First-principles data

Q: What does r2SCAN+rVV10 give for the (010) surface of Ba2MnScS5 (Cmc21) (ending in S over S and Mn, from the bulk band edges)?
A: The electron affinity is 5.03 eV.

Task: estimate the DFT (r2SCAN) result for the (010) facet of LaMg₂NbN₄ (No. 31) (outermost layer Mg₂N₂, subsurface N, from the bulk band edges).
Answer: electron affinity 2.02 eV

Q: What does DFT (r2SCAN) give for the (010) surface of PrB3O6 (C2/c) (ending in 2 B over 2 O, from the bulk band edges) (remark: 4f levels left out)?
A: The electron affinity is 1.30 eV.

Q: What does hybrid DFT (HSE06) give for the (001) facet of LaAsO₃ (No. 11) (outermost layer O, subsurface As, from the bulk band edges)?
A: The electron affinity is 1.95 eV.

Task: estimate the hybrid DFT (HSE06) result for the (001) surface of Ag2Ti2P2S11 (Pnma) (ending in 3 S over 2 Ti, from the bulk band edges).
Answer: electron affinity 4.52 eV

Task: estimate the DFT (r2SCAN) result for the (101) surface of TlTaS3 (Pnma) (ending in Tl (out of TlS2) over S, Tl, 2 S (out of TlS2) and Ta, from the bulk band edges).
Answer: electron affinity 3.94 eV

Task: estimate the hybrid DFT (HSE06) result for the (010) surface of orthorhombic CaTiO3 (Pnma) (ending in CaO over O, from the bulk band edges).
Answer: electron affinity 1.18 eV

Task: estimate the DFT (r2SCAN) result for the (001) facet of Ba₂CaWN₄ (No. 70) (outermost layer Ba, subsurface Ca, from the bulk band edges).
Answer: electron affinity -0.10 eV

Q: What does hybrid DFT (HSE06) give for the (001) facet of BaZnS₂ (No. 62) (outermost layer S, subsurface Ba, from the bulk band edges)?
A: The electron affinity is 3.10 eV.

Q: What does hybrid DFT (HSE06) give for the (010) facet of Ga₂S₃ (No. 44) (outermost layer GaS, subsurface S, from the bulk band edges)?
A: The electron affinity is 4.22 eV.

Q: What does hybrid DFT (HSE06) give for the (101) surface of chalcopyrite CuAlSe2 (I-42d) (ending in Cu over Se and Cu, from the bulk band edges)?
A: The electron affinity is 3.51 eV.

Q: What does hybrid DFT (HSE06) give for the (110) surface of Rb2SnAs2 (Ibam) (ending in Rb over As, from the bulk band edges)?
A: The electron affinity is 0.93 eV.

Q: What does r2SCAN+rVV10 give for the (110) facet of AgInSeS (No. 9) (outermost layer Ag, subsurface Se, from the bulk band edges)?
A: The electron affinity is 4.91 eV.

Q: What does DFT (r2SCAN) give for the (311̄) facet of Sr₂PtIrO₆ (No. 12) (outermost layer O, subsurface O, O and Sr, from the bulk band edges)?
A: The electron affinity is 4.44 eV.

Q: What does hybrid DFT (HSE06) give for the (001) facet of BaZrO₃ (No. 74) (outermost layer a half layer of O, subsurface BaZrO, from the bulk band edges)?
A: The electron affinity is 2.28 eV.

Q: What does hybrid DFT (HSE06) give for the (10-1) surface of C6H8KN5O2 (C2/c) (ending in half a plane of K over 2 H, from the bulk band edges)?
A: The electron affinity is 1.47 eV.

Q: What does hybrid DFT (HSE06) give for the (001) surface of Ba2SiTe4 (P21/m) (ending in Ba over Te, from the bulk band edges)?
A: The electron affinity is 2.41 eV.

Q: What does r2SCAN+rVV10 give for the (101) surface of cotunnite (PbCl2) (Pnma) (ending in Cl over Pb, from the bulk band edges)?
A: The electron affinity is 3.06 eV.

Q: What does hybrid DFT (HSE06) give for the (110) surface of Ge7Si25 (P1) (ending in GeSi7 over 8 Si, from the bulk band edges)?
A: The electron affinity is 4.07 eV.

Task: estimate the hybrid DFT (HSE06) result for the (105) facet of Ag₃InGa₂Se₆ (No. 82) (outermost layer Ag, subsurface Se, from the bulk band edges).
Answer: electron affinity 4.69 eV

Task: estimate the DFT (r2SCAN) result for the (001) facet of AgCuAl₂Se₄ (No. 121) (outermost layer Ag (out of AgCu), subsurface 2 Se, from the bulk band edges).
Answer: electron affinity 3.47 eV

Q: What does hybrid DFT (HSE06) give for the (111) facet of ullmannite-type IrSbS (outermost layer 3 S, subsurface Sb, from the bulk band edges)?
A: The electron affinity is 4.34 eV.

Task: estimate the DFT (r2SCAN) result for the (110) facet of CuInSeS (No. 9) (outermost layer S, subsurface In, from the bulk band edges).
Answer: electron affinity 5.05 eV

Task: estimate the hybrid DFT (HSE06) result for the (010) facet of PbC₂O₄·2H₂O (No. 62) (outermost layer 2 O, subsurface CH₂, from the bulk band edges).
Answer: electron affinity 3.26 eV